Ge1 Si2 Sn1 (R3m) / PET-OMAD-S (machine-learned potential) / atomic volume: 24 Å^3/atom
Cd5 Se3 Te2 (Imm2), -1.6% biaxial strain in the (010) plane / DFT (PBEsol) / atomic volume: 30 Å^3/atom